Relaxed structures from a DFT study of P substituting for Si at the coincidence interface of Pnma NiSi(010) with two sheets of graphene

They can include metastable forms and reference structures, such as a clean host or a free molecule. Learned potentials proposed many of the starting structures, and made any amorphous part.

A slab (C84Ni65PSi64), relaxed in r2SCAN+rVV10 with the first 58 atoms held:
214
Lattice="5.0979 5.5565 0 -10.1958 11.1131 0 0 0 31.92" pbc="T T F"
C -0.594 2.065 9.863
C 0.781 2.507 9.867
C -1.647 3.036 9.866
C 1.106 3.917 9.866
C -1.322 4.446 9.875
C 2.48 4.359 9.868
C 0.053 4.889 9.871
C -3.749 4.976 9.891
C -2.375 5.417 9.891
C 2.805 5.77 9.868
C -4.802 5.947 9.9
C 4.179 6.213 9.862
C 0.378 6.3 9.873
C 1.752 6.742 9.866
C -2.049 6.828 9.9
C -0.675 7.27 9.892
C -4.477 7.357 9.908
C -3.103 7.799 9.903
C -6.905 7.886 9.902
C 2.077 8.152 9.867
C -5.531 8.328 9.909
C -0.35 8.68 9.893
C -7.959 8.858 9.888
C 1.024 9.122 9.882
C -2.778 9.209 9.908
C -5.206 9.739 9.904
C -1.403 9.651 9.904
C -3.831 10.181 9.909
C -7.634 10.268 9.876
C -6.26 10.71 9.884
C -1.078 11.061 9.904
C -8.687 11.239 9.863
C -3.506 11.59 9.909
C -2.132 12.033 9.91
C -5.935 12.12 9.878
C -8.362 12.648 9.864
C -4.56 12.562 9.895
C -6.988 13.09 9.866
C -4.235 13.972 9.882
C -6.663 14.5 9.867
C -5.289 14.943 9.87
C -4.963 16.354 9.863
Si -2.741 3.088 13.341
Si 2.358 3.109 13.333
Si -0.199 5.089 13.341
Si -2.754 8.647 13.346
Si -7.851 8.66 13.332
Si -5.306 10.656 13.338
Si -0.206 10.655 13.345
Si -5.287 16.213 13.329
Ni 0.627 1.664 13.402
Ni -1.927 6.532 13.411
Ni 3.173 6.527 13.409
Ni -4.482 7.213 13.417
Ni 0.625 7.204 13.419
Ni -7.029 12.102 13.413
Ni -1.935 12.096 13.412
Ni -4.481 12.772 13.406
C 0.46 1.116 6.505
C -0.594 2.089 6.505
C 2.159 2.968 6.505
C -0.268 3.497 6.505
C 1.106 3.941 6.505
C -2.696 4.027 6.512
C -1.322 4.47 6.51
C 3.858 4.82 6.505
C -3.75 5 6.518
C 1.431 5.35 6.506
C 2.805 5.793 6.505
C -0.997 5.879 6.512
C 0.377 6.323 6.51
C -3.424 6.408 6.52
C -5.852 6.937 6.523
C -2.05 6.852 6.518
C 3.13 7.202 6.505
C -4.478 7.381 6.523
C 0.703 7.731 6.512
C -6.905 7.91 6.521
C 2.077 8.175 6.509
C -1.725 8.26 6.52
C -0.351 8.704 6.518
C -4.152 8.789 6.523
C -2.778 9.233 6.523
C -6.58 9.319 6.519
C -9.008 9.848 6.51
C -5.206 9.762 6.521
C -0.026 10.112 6.52
C -7.634 10.291 6.513
C -2.453 10.642 6.523
C -1.079 11.085 6.523
C -4.881 11.171 6.519
C -3.507 11.614 6.521
C -7.308 11.7 6.51
C -5.934 12.144 6.513
C -8.362 12.673 6.506
C -3.182 13.023 6.519
C -5.609 13.552 6.51
C -4.235 13.996 6.513
C -6.663 14.525 6.506
C -4.963 16.377 6.506
Si -0.931 2.233 14.946
Si -3.485 5.945 14.945
Si -6.043 7.804 14.946
Si -0.935 7.795 14.945
Si -3.49 11.514 14.947
Si -6.035 13.361 14.948
Ni 0.729 3.763 14.954
Ni -1.823 4.418 14.963
Ni 3.282 4.429 14.96
Si 1.617 5.945 14.952
Ni -4.379 9.328 14.954
Ni 0.728 9.319 14.953
Ni -6.928 9.989 14.955
Ni -1.83 9.981 14.956
Si -8.587 11.521 14.951
Ni -4.372 14.89 14.957
Ni 0.644 1.666 16.646
Si -2.77 3.155 16.611
Si 2.324 3.178 16.616
Si -0.218 5.012 16.617
Ni -1.901 6.523 16.633
Ni 3.199 6.53 16.647
Ni -4.459 7.212 16.636
Ni 0.646 7.206 16.64
Si -7.876 8.735 16.612
Si -2.776 8.713 16.601
Si -5.33 10.593 16.604
Si -0.229 10.577 16.603
Ni -7.004 12.102 16.646
Ni -1.906 12.094 16.637
Ni -4.457 12.783 16.64
Si -5.315 16.144 16.618
Si -0.944 2.241 18.306
Ni 0.735 3.753 18.307
Ni -1.819 4.421 18.285
Ni 3.287 4.442 18.299
Si -3.509 5.92 18.272
Si 1.598 5.937 18.297
Si -6.062 7.827 18.278
Si -0.959 7.798 18.282
Ni -4.37 9.322 18.271
Ni 0.729 9.301 18.279
Ni -6.921 10.007 18.287
Ni -1.826 9.985 18.271
Si -8.606 11.52 18.309
Si -3.506 11.501 18.279
Si -6.053 13.382 18.291
Ni -4.363 14.89 18.299
Ni -1.925 6.514 19.928
Ni -4.467 7.203 19.919
Ni 0.634 7.202 19.944
Si -2.788 8.698 19.918
Si -5.316 10.601 19.94
Si -0.237 10.573 19.932
Ni -1.911 12.104 19.92
Ni -4.452 12.79 19.927
Ni 0.648 1.663 19.995
Si -2.775 3.153 19.95
Si 2.338 3.178 19.975
Si -0.234 5.015 19.96
Ni 3.197 6.533 19.969
Si -7.865 8.748 19.966
Ni -6.999 12.11 19.952
Si -5.314 16.149 19.978
Ni 0.728 3.747 21.613
Ni -1.85 4.421 21.612
Si -3.544 5.929 21.616
Si 1.609 5.963 21.63
Si -6.025 7.831 21.578
Si -0.996 7.777 21.604
Ni -4.363 9.329 21.603
Ni 0.709 9.282 21.588
Ni -6.889 10.031 21.626
Ni -1.86 9.972 21.552
Si -3.498 11.534 21.614
Si -6.022 13.351 21.646
Ni -4.361 14.896 21.621
Si -0.974 2.241 21.676
Ni 3.274 4.447 21.653
Si -8.56 11.535 21.681
Si -0.232 5.05 23.231
Ni -1.978 6.507 23.249
Ni 0.604 7.231 23.228
Si -2.783 8.671 23.249
Si -0.378 10.498 23.189
Ni -1.899 12.154 23.173
Ni -4.41 12.793 23.243
Si 2.34 3.147 23.313
Ni -4.482 7.153 23.33
Si -7.835 8.732 23.285
Si -5.263 10.6 23.292
Si -5.354 16.163 23.303
Ni 0.65 1.639 23.353
Si -2.843 3.253 23.381
Ni 3.158 6.602 23.383
Ni -6.953 12.14 23.383
Ni 0.758 3.783 24.776
Ni 3.253 4.483 24.837
Ni 0.433 9.205 24.798
Ni -6.862 9.977 24.849
Ni -4.36 14.823 24.8
Si -0.993 2.433 24.914
Ni -1.725 4.617 24.895
Si -3.633 5.717 24.941
Ni -4.194 9.395 24.888
Si -8.614 11.362 24.916
Si 1.479 5.912 24.985
Si -6.009 7.939 25.002
Si -3.063 11.459 25.088
P -6.15 13.606 25.099
Si -0.724 6.991 25.204
Ni -0.797 11.305 25.297
Ni -5.207 11.729 25.306
Si -1.828 9.233 25.441

A slab (C84Ni65PSi64), relaxed in r2SCAN+rVV10 with the first 58 atoms held:
214
Lattice="5.0979 5.5565 0 -10.1958 11.1131 0 0 0 31.92" pbc="T T F"
C -0.594 2.065 9.863
C 0.781 2.507 9.867
C -1.647 3.036 9.866
C 1.106 3.917 9.866
C -1.322 4.446 9.875
C 2.48 4.359 9.868
C 0.053 4.889 9.871
C -3.749 4.976 9.891
C -2.375 5.417 9.891
C 2.805 5.77 9.868
C -4.802 5.947 9.9
C 4.179 6.213 9.862
C 0.378 6.3 9.873
C 1.752 6.742 9.866
C -2.049 6.828 9.9
C -0.675 7.27 9.892
C -4.477 7.357 9.908
C -3.103 7.799 9.903
C -6.905 7.886 9.902
C 2.077 8.152 9.867
C -5.531 8.328 9.909
C -0.35 8.68 9.893
C -7.959 8.858 9.888
C 1.024 9.122 9.882
C -2.778 9.209 9.908
C -5.206 9.739 9.904
C -1.403 9.651 9.904
C -3.831 10.181 9.909
C -7.634 10.268 9.876
C -6.26 10.71 9.884
C -1.078 11.061 9.904
C -8.687 11.239 9.863
C -3.506 11.59 9.909
C -2.132 12.033 9.91
C -5.935 12.12 9.878
C -8.362 12.648 9.864
C -4.56 12.562 9.895
C -6.988 13.09 9.866
C -4.235 13.972 9.882
C -6.663 14.5 9.867
C -5.289 14.943 9.87
C -4.963 16.354 9.863
Si -2.741 3.088 13.341
Si 2.358 3.109 13.333
Si -0.199 5.089 13.341
Si -2.754 8.647 13.346
Si -7.851 8.66 13.332
Si -5.306 10.656 13.338
Si -0.206 10.655 13.345
Si -5.287 16.213 13.329
Ni 0.627 1.664 13.402
Ni -1.927 6.532 13.411
Ni 3.173 6.527 13.409
Ni -4.482 7.213 13.417
Ni 0.625 7.204 13.419
Ni -7.029 12.102 13.413
Ni -1.935 12.096 13.412
Ni -4.481 12.772 13.406
C 0.337 1.089 6.502
C -0.717 2.062 6.503
C 2.036 2.941 6.503
C -0.392 3.47 6.504
C 0.982 3.914 6.503
C -2.819 3.999 6.51
C -1.446 4.443 6.508
C 3.735 4.793 6.503
C -3.873 4.972 6.516
C 1.308 5.322 6.504
C 2.681 5.766 6.503
C -1.12 5.851 6.511
C 0.254 6.295 6.508
C -3.548 6.38 6.518
C -2.174 6.824 6.516
C -5.975 6.91 6.52
C 3.007 7.174 6.504
C -4.601 7.354 6.521
C 0.579 7.703 6.51
C -7.029 7.883 6.518
C 1.953 8.147 6.508
C -1.848 8.233 6.518
C -0.474 8.677 6.516
C -4.276 8.762 6.521
C -2.902 9.206 6.521
C -6.704 9.291 6.516
C -5.33 9.735 6.518
C -0.149 10.085 6.518
C -7.757 10.264 6.51
C -2.577 10.614 6.521
C -5.004 11.143 6.516
C -1.203 11.058 6.521
C -3.63 11.587 6.519
C -7.432 11.672 6.508
C -6.058 12.116 6.511
C -8.485 12.646 6.504
C -3.305 12.995 6.516
C -5.732 13.525 6.508
C -4.359 13.969 6.511
C -6.786 14.498 6.504
C -4.033 15.377 6.508
C -5.087 16.35 6.504
Si -0.929 2.232 14.947
Si -3.485 5.946 14.945
Si -6.044 7.806 14.945
Si -0.937 7.797 14.944
Si -3.492 11.516 14.948
Si -6.035 13.36 14.949
Ni 0.731 3.763 14.955
Ni -1.822 4.418 14.962
Ni 3.283 4.428 14.96
Si 1.618 5.944 14.95
Ni -4.379 9.329 14.954
Ni 0.727 9.319 14.952
Ni -6.929 9.989 14.955
Ni -1.831 9.983 14.957
Si -8.587 11.521 14.952
Ni -4.372 14.889 14.956
Ni 0.647 1.665 16.648
Si -2.771 3.154 16.606
Si 2.328 3.177 16.618
Si -0.216 5.015 16.614
Ni -1.9 6.525 16.633
Ni 3.2 6.528 16.645
Ni -4.46 7.214 16.635
Ni 0.646 7.206 16.636
Si -7.879 8.738 16.614
Si -2.777 8.713 16.6
Si -5.332 10.592 16.606
Si -0.228 10.58 16.602
Ni -7.005 12.1 16.647
Ni -1.907 12.096 16.637
Ni -4.459 12.783 16.643
Si -5.315 16.14 16.62
Si -0.947 2.247 18.298
Ni 0.738 3.754 18.303
Ni -1.818 4.424 18.274
Ni 3.286 4.438 18.303
Si -3.509 5.922 18.27
Si 1.596 5.936 18.295
Si -6.062 7.827 18.277
Si -0.953 7.798 18.281
Ni -4.372 9.323 18.272
Ni 0.731 9.302 18.275
Ni -6.922 10.007 18.294
Ni -1.825 9.987 18.266
Si -8.601 11.515 18.31
Si -3.508 11.502 18.28
Si -6.059 13.376 18.302
Ni -4.367 14.887 18.304
Si -2.771 3.155 19.943
Ni -1.921 6.513 19.922
Ni -4.465 7.204 19.916
Ni 0.64 7.202 19.95
Si -2.784 8.698 19.912
Si -5.319 10.604 19.942
Si -0.234 10.573 19.929
Ni -1.911 12.103 19.915
Ni -4.456 12.79 19.936
Ni 0.645 1.662 19.976
Si 2.337 3.182 19.985
Si -0.231 5.018 19.955
Ni 3.196 6.531 19.953
Si -7.872 8.747 19.969
Ni -7.005 12.116 19.979
Si -5.319 16.144 19.986
Ni -1.856 9.977 21.541
Ni 0.724 3.743 21.6
Ni -1.844 4.415 21.608
Si -3.537 5.926 21.607
Si 1.63 5.975 21.642
Si -6.03 7.837 21.571
Si -0.99 7.785 21.596
Ni -4.36 9.326 21.589
Ni 0.717 9.285 21.586
Ni -6.902 10.031 21.62
Si -3.495 11.536 21.616
Ni -4.367 14.903 21.647
Si -0.979 2.225 21.662
Ni 3.275 4.45 21.673
Si -8.601 11.537 21.688
Si -6.013 13.359 21.663
Si -0.237 5.059 23.205
Ni -1.976 6.517 23.234
Ni 0.612 7.239 23.226
Si -2.777 8.675 23.232
Si -0.378 10.502 23.178
Ni -1.895 12.156 23.17
Si 2.29 3.128 23.302
Ni -4.476 7.159 23.306
Si -7.819 8.73 23.288
Si -5.25 10.592 23.277
Ni -6.957 12.103 23.333
Ni -4.404 12.794 23.276
Ni 0.604 1.638 23.373
Si -2.798 3.237 23.388
Ni 3.161 6.635 23.421
Si -5.359 16.157 23.36
Ni 0.692 3.763 24.767
Ni 3.179 4.489 24.792
Ni 0.457 9.215 24.771
Ni -4.285 14.85 24.82
Ni -1.717 4.604 24.875
Si -3.618 5.726 24.908
Ni -4.185 9.385 24.876
Ni -6.824 9.968 24.851
Si -8.56 11.377 24.917
P -1.017 2.454 25.024
Si 1.426 5.895 24.994
Si -5.986 7.929 25.011
Si -6.128 13.592 24.965
Si -3.048 11.467 25.098
Si -0.736 7.008 25.192
Ni -0.784 11.298 25.293
Ni -5.192 11.669 25.321
Si -1.817 9.234 25.419

A slab (C84Ni65PSi64), relaxed in r2SCAN+rVV10 with the first 58 atoms held:
214
Lattice="5.0979 5.5565 0 -10.1958 11.1131 0 0 0 31.92" pbc="T T F"
C -0.594 2.065 9.863
C 0.781 2.507 9.867
C -1.647 3.036 9.866
C 1.106 3.917 9.866
C -1.322 4.446 9.875
C 2.48 4.359 9.868
C 0.053 4.889 9.871
C -3.749 4.976 9.891
C -2.375 5.417 9.891
C 2.805 5.77 9.868
C -4.802 5.947 9.9
C 4.179 6.213 9.862
C 0.378 6.3 9.873
C 1.752 6.742 9.866
C -2.049 6.828 9.9
C -0.675 7.27 9.892
C -4.477 7.357 9.908
C -3.103 7.799 9.903
C -6.905 7.886 9.902
C 2.077 8.152 9.867
C -5.531 8.328 9.909
C -0.35 8.68 9.893
C -7.959 8.858 9.888
C 1.024 9.122 9.882
C -2.778 9.209 9.908
C -5.206 9.739 9.904
C -1.403 9.651 9.904
C -3.831 10.181 9.909
C -7.634 10.268 9.876
C -6.26 10.71 9.884
C -1.078 11.061 9.904
C -8.687 11.239 9.863
C -3.506 11.59 9.909
C -2.132 12.033 9.91
C -5.935 12.12 9.878
C -8.362 12.648 9.864
C -4.56 12.562 9.895
C -6.988 13.09 9.866
C -4.235 13.972 9.882
C -6.663 14.5 9.867
C -5.289 14.943 9.87
C -4.963 16.354 9.863
Si -2.741 3.088 13.341
Si 2.358 3.109 13.333
Si -0.199 5.089 13.341
Si -2.754 8.647 13.346
Si -7.851 8.66 13.332
Si -5.306 10.656 13.338
Si -0.206 10.655 13.345
Si -5.287 16.213 13.329
Ni 0.627 1.664 13.402
Ni -1.927 6.532 13.411
Ni 3.173 6.527 13.409
Ni -4.482 7.213 13.417
Ni 0.625 7.204 13.419
Ni -7.029 12.102 13.413
Ni -1.935 12.096 13.412
Ni -4.481 12.772 13.406
C 0.458 1.114 6.508
C -0.596 2.087 6.508
C 2.157 2.966 6.508
C -0.27 3.495 6.509
C 1.104 3.939 6.509
C -2.698 4.025 6.516
C -1.324 4.468 6.514
C 3.857 4.818 6.508
C -3.751 4.998 6.522
C 1.429 5.348 6.51
C 2.803 5.791 6.509
C -0.998 5.877 6.516
C 0.375 6.321 6.514
C -3.426 6.406 6.524
C -2.052 6.85 6.522
C -5.854 6.935 6.527
C 3.128 7.2 6.509
C -4.48 7.379 6.527
C 0.701 7.729 6.516
C -6.907 7.908 6.525
C 2.075 8.173 6.513
C -1.727 8.258 6.524
C -0.353 8.702 6.522
C -4.154 8.787 6.527
C -2.78 9.231 6.527
C -6.582 9.317 6.522
C -9.009 9.846 6.514
C -5.208 9.76 6.525
C -0.027 10.11 6.524
C -7.636 10.29 6.517
C -2.455 10.64 6.527
C -1.081 11.083 6.527
C -4.883 11.169 6.522
C -3.509 11.613 6.525
C -7.31 11.698 6.514
C -5.936 12.142 6.517
C -8.364 12.671 6.51
C -3.183 13.021 6.522
C -5.611 13.55 6.514
C -4.237 13.994 6.517
C -6.665 14.523 6.51
C -4.965 16.375 6.51
Si -0.929 2.233 14.945
Si -3.485 5.946 14.946
Si -6.044 7.804 14.946
Si -0.934 7.795 14.945
Si -3.491 11.514 14.947
Si -6.035 13.363 14.947
Ni 0.731 3.764 14.957
Ni -1.822 4.418 14.961
Ni 3.282 4.429 14.958
Si 1.617 5.945 14.952
Ni -4.38 9.328 14.953
Ni 0.728 9.319 14.953
Ni -6.929 9.989 14.956
Ni -1.831 9.982 14.958
Si -8.587 11.521 14.952
Ni -4.372 14.89 14.954
Ni 0.647 1.667 16.648
Si -2.767 3.156 16.61
Si 2.329 3.181 16.62
Si -0.216 5.013 16.617
Ni -1.9 6.523 16.632
Ni 3.2 6.53 16.644
Ni -4.461 7.213 16.637
Ni 0.649 7.206 16.642
Si -7.88 8.735 16.611
Si -2.779 8.712 16.599
Si -5.33 10.594 16.603
Si -0.228 10.58 16.602
Ni -7.004 12.103 16.647
Ni -1.908 12.095 16.638
Ni -4.46 12.784 16.638
Si -5.317 16.141 16.617
Si -0.948 2.243 18.303
Ni 0.739 3.755 18.304
Ni -1.815 4.422 18.285
Ni 3.29 4.442 18.308
Si -3.507 5.919 18.268
Si 1.607 5.937 18.299
Si -6.065 7.828 18.276
Si -0.957 7.801 18.278
Ni -4.374 9.324 18.273
Ni 0.731 9.302 18.277
Ni -6.922 10.007 18.285
Ni -1.828 9.988 18.263
Si -8.602 11.516 18.307
Si -3.513 11.507 18.283
Si -6.054 13.38 18.297
Ni -4.367 14.888 18.3
Ni -1.921 6.514 19.919
Ni -4.466 7.204 19.912
Ni 0.64 7.203 19.94
Si -2.785 8.699 19.91
Si -5.32 10.604 19.94
Si -0.238 10.575 19.925
Ni -1.916 12.1 19.913
Ni -4.462 12.791 19.95
Ni 0.649 1.667 19.974
Si -2.768 3.153 19.95
Si 2.342 3.185 19.988
Si -0.226 5.017 19.959
Ni 3.204 6.537 19.98
Si -7.876 8.742 19.959
Ni -7 12.117 19.963
Si -5.317 16.143 19.989
Ni -1.857 9.973 21.545
Ni 0.735 3.751 21.619
Ni -1.842 4.427 21.604
Si -3.542 5.929 21.605
Si 1.616 5.973 21.637
Si -6.028 7.828 21.564
Si -0.992 7.78 21.593
Ni -4.363 9.324 21.587
Ni 0.713 9.285 21.577
Ni -6.902 10.028 21.598
Si -3.501 11.529 21.621
Ni -4.368 14.899 21.646
Si -0.949 2.242 21.683
Ni 3.275 4.449 21.68
Si -8.582 11.547 21.669
Si -6.027 13.347 21.687
Si -0.227 5.069 23.229
Ni -1.98 6.514 23.233
Ni 0.606 7.249 23.222
Si -2.784 8.669 23.229
Si -0.373 10.5 23.182
Ni -1.899 12.15 23.168
Si 2.312 3.153 23.334
Ni -4.484 7.151 23.313
Si -7.816 8.721 23.254
Si -5.288 10.587 23.27
Ni -4.407 12.788 23.294
Si -5.314 16.203 23.325
Ni 0.657 1.636 23.402
Si -2.844 3.278 23.375
Ni 3.171 6.635 23.386
Ni -6.993 12.103 23.372
Ni 0.746 3.829 24.799
Ni 3.259 4.526 24.784
Ni 0.427 9.209 24.797
Ni -6.893 9.981 24.846
Ni -4.261 14.912 24.759
Si -1.005 2.481 24.908
Ni -1.731 4.657 24.897
Si -3.65 5.728 24.939
Ni -4.21 9.364 24.854
Si -6.06 13.609 24.947
Si 1.491 5.949 24.983
Si -6.02 7.934 24.997
P -8.575 11.392 25.069
Si -3.071 11.438 25.079
Si -0.733 6.988 25.195
Ni -0.814 11.298 25.296
Ni -5.215 11.637 25.316
Si -1.839 9.224 25.431

A slab (C84Ni65PSi64), relaxed in r2SCAN+rVV10 with the first 58 atoms held:
214
Lattice="5.0979 5.5565 0 -10.1958 11.1131 0 0 0 31.92" pbc="T T F"
C -0.594 2.065 9.863
C 0.781 2.507 9.867
C -1.647 3.036 9.866
C 1.106 3.917 9.866
C -1.322 4.446 9.875
C 2.48 4.359 9.868
C 0.053 4.889 9.871
C -3.749 4.976 9.891
C -2.375 5.417 9.891
C 2.805 5.77 9.868
C -4.802 5.947 9.9
C 4.179 6.213 9.862
C 0.378 6.3 9.873
C 1.752 6.742 9.866
C -2.049 6.828 9.9
C -0.675 7.27 9.892
C -4.477 7.357 9.908
C -3.103 7.799 9.903
C -6.905 7.886 9.902
C 2.077 8.152 9.867
C -5.531 8.328 9.909
C -0.35 8.68 9.893
C -7.959 8.858 9.888
C 1.024 9.122 9.882
C -2.778 9.209 9.908
C -5.206 9.739 9.904
C -1.403 9.651 9.904
C -3.831 10.181 9.909
C -7.634 10.268 9.876
C -6.26 10.71 9.884
C -1.078 11.061 9.904
C -8.687 11.239 9.863
C -3.506 11.59 9.909
C -2.132 12.033 9.91
C -5.935 12.12 9.878
C -8.362 12.648 9.864
C -4.56 12.562 9.895
C -6.988 13.09 9.866
C -4.235 13.972 9.882
C -6.663 14.5 9.867
C -5.289 14.943 9.87
C -4.963 16.354 9.863
Si -2.741 3.088 13.341
Si 2.358 3.109 13.333
Si -0.199 5.089 13.341
Si -2.754 8.647 13.346
Si -7.851 8.66 13.332
Si -5.306 10.656 13.338
Si -0.206 10.655 13.345
Si -5.287 16.213 13.329
Ni 0.627 1.664 13.402
Ni -1.927 6.532 13.411
Ni 3.173 6.527 13.409
Ni -4.482 7.213 13.417
Ni 0.625 7.204 13.419
Ni -7.029 12.102 13.413
Ni -1.935 12.096 13.412
Ni -4.481 12.772 13.406
C 0.362 1.024 6.503
C -0.692 1.997 6.504
C 2.061 2.876 6.504
C -0.366 3.406 6.505
C 1.008 3.849 6.504
C -2.794 3.935 6.511
C -1.42 4.379 6.509
C 3.761 4.729 6.504
C -3.847 4.908 6.517
C 1.333 5.258 6.505
C 2.707 5.702 6.504
C -1.094 5.787 6.511
C 0.279 6.231 6.509
C -3.522 6.316 6.519
C -5.95 6.845 6.522
C -2.148 6.76 6.517
C 3.032 7.11 6.505
C -4.576 7.289 6.522
C 0.605 7.639 6.511
C -7.003 7.818 6.52
C 1.979 8.083 6.509
C -1.823 8.168 6.519
C -0.449 8.612 6.517
C -4.25 8.697 6.522
C -2.876 9.141 6.522
C -6.678 9.227 6.517
C -5.304 9.671 6.52
C -0.123 10.021 6.519
C -7.731 10.2 6.512
C -2.551 10.55 6.522
C -1.177 10.993 6.522
C -4.979 11.079 6.518
C -3.605 11.523 6.52
C -7.406 11.608 6.509
C -6.032 12.052 6.512
C -8.46 12.581 6.505
C -3.279 12.931 6.518
C -5.707 13.46 6.509
C -4.333 13.904 6.512
C -6.76 14.433 6.505
C -4.007 15.312 6.509
C -5.061 16.285 6.505
Si -0.929 2.232 14.947
Si -3.486 5.945 14.946
Si -6.043 7.806 14.945
Si -0.935 7.796 14.944
Si -3.492 11.515 14.948
Si -6.034 13.36 14.95
Ni 0.73 3.763 14.956
Ni -1.823 4.418 14.963
Ni 3.282 4.428 14.96
Si 1.618 5.945 14.952
Ni -4.379 9.329 14.953
Ni 0.728 9.319 14.952
Ni -6.928 9.989 14.956
Ni -1.83 9.983 14.955
Si -8.587 11.521 14.952
Ni -4.372 14.889 14.956
Ni 0.647 1.664 16.649
Si -2.771 3.153 16.609
Si 2.328 3.176 16.617
Si -0.217 5.014 16.615
Ni -1.901 6.524 16.632
Ni 3.199 6.528 16.646
Ni -4.461 7.213 16.637
Ni 0.646 7.206 16.64
Si -7.877 8.736 16.613
Si -2.779 8.713 16.598
Si -5.329 10.592 16.605
Si -0.228 10.579 16.601
Ni -7.003 12.1 16.648
Ni -1.907 12.096 16.635
Ni -4.458 12.783 16.643
Si -5.315 16.141 16.619
Si -0.947 2.242 18.302
Ni 0.736 3.751 18.302
Ni -1.818 4.422 18.277
Ni 3.288 4.438 18.302
Si -3.508 5.922 18.27
Si 1.599 5.935 18.296
Si -6.063 7.825 18.279
Si -0.959 7.804 18.279
Ni -4.37 9.324 18.273
Ni 0.728 9.304 18.28
Ni -6.92 10.006 18.29
Ni -1.826 9.989 18.261
Si -8.6 11.516 18.311
Si -3.507 11.503 18.282
Si -6.054 13.377 18.299
Ni -4.365 14.887 18.301
Si -2.771 3.148 19.943
Ni -1.921 6.52 19.92
Ni -4.462 7.212 19.91
Ni 0.633 7.2 19.944
Si -2.783 8.714 19.921
Si -5.312 10.596 19.947
Si -0.247 10.574 19.929
Ni -1.913 12.102 19.925
Ni -4.453 12.788 19.938
Ni 0.647 1.661 19.983
Si 2.339 3.178 19.979
Si -0.236 5.013 19.953
Ni 3.197 6.529 19.964
Si -7.871 8.747 19.965
Ni -6.996 12.111 19.969
Si -5.315 16.143 19.984
Ni 0.725 3.742 21.604
Ni -1.853 4.413 21.607
Si -3.532 5.932 21.579
Si 1.609 5.955 21.622
Si -6.022 7.846 21.57
Si -1 7.783 21.6
Ni -4.35 9.333 21.61
Ni 0.712 9.28 21.571
Ni -6.898 10.029 21.615
Ni -1.853 9.97 21.581
Si -3.503 11.529 21.623
Ni -4.364 14.898 21.641
Si -0.974 2.238 21.667
Ni 3.274 4.451 21.662
Si -8.585 11.532 21.674
Si -6.019 13.364 21.658
Si -0.32 10.587 23.128
Si -0.235 5.029 23.232
Ni -1.982 6.485 23.219
Ni 0.598 7.217 23.205
Ni -1.896 12.157 23.156
Si 2.305 3.159 23.316
Ni -4.456 7.18 23.283
Si -7.823 8.729 23.29
Si -2.72 8.669 23.306
Si -5.286 10.588 23.284
Ni -6.966 12.117 23.332
Ni -4.411 12.798 23.277
Si -5.344 16.172 23.336
Ni 0.642 1.643 23.357
Si -2.869 3.273 23.397
Ni 3.155 6.624 23.373
Ni 0.337 9.194 24.724
Ni 0.746 3.794 24.818
Ni 3.232 4.523 24.805
Ni -4.24 9.366 24.849
Ni -4.298 14.873 24.819
Si -1.009 2.453 24.908
Ni -1.738 4.652 24.911
Si -3.701 5.701 24.932
Ni -6.85 9.928 24.879
Si -8.554 11.4 24.944
Si 1.47 5.93 24.978
Si -5.988 7.865 25.022
Si -3.128 11.483 25.005
Si -6.134 13.602 24.985
Si -0.757 6.985 25.154
Ni -0.905 11.207 25.307
Ni -5.254 11.658 25.322
P -1.887 9.132 25.48
